At the DFT (PBEsol) level, BaSrZr2O6 (Imm2) (+2% uniaxial strain along [100]) (remark: doubtful) shows a mh* (harmonic average over directions) of 2.452 m₀.
According to vdW-DF3-opt1, SrS3 (#41) has a mh* (harmonic average over directions) of 0.751 m₀.
At the DFT (PBEsol) level, Tl4MnSnF12 (#166) (+1% biaxial strain in the (0001) plane, other dimensions held) shows a mh* (harmonic average over directions) of 2.593 m₀, a maximum atom-resolved spin moment of 2.682 μB, an E(ε) − E(0) of -0.186 meV/atom and a ⟨σ∥⟩ (tension positive) of 0.462 GPa.
According to HSE06 hybrid DFT, Pb3STeSe (#12) (+1.2% biaxial strain in the (100) plane) (remark: doubtful) has a mh* (harmonic average over directions) of 0.146 m₀.
According to DFT (PBEsol), NaFeAlH6 (#149) (+1.5% biaxial strain in the (0001) plane) (remark: doubtful) has a mh* (harmonic average over directions) of 7.242 m₀.
At the rev-vdW-DF2 level, Sc4SSe3Te2 (R3m) shows a mh* (harmonic average over directions) of 0.389 m₀.
According to r2SCAN meta-GGA, Rb2MnBr4 (#69) (+1% uniaxial strain along [001]) has a mh* (harmonic average over directions) of 1.746 m₀, a maximum atom-resolved spin moment of 4.467 μB, an E(ε) − E(0) of 0.390 meV/atom and a uniaxial stress (+ tensile, − compressive) of 0.302 GPa.
At the DFT (PBEsol) level, SnGe5N8 (#216) (on the lattice of SnSi5N8) shows a mh* (harmonic average over directions) of 0.906 m₀, a Hill-averaged shear modulus GH of 157.9 GPa, a Young's modulus (Voigt–Reuss–Hill average) of 419.9 GPa, a single-crystal elastic constant C11 of 532.4 GPa and a single-crystal elastic constant C12 of 350.7 GPa.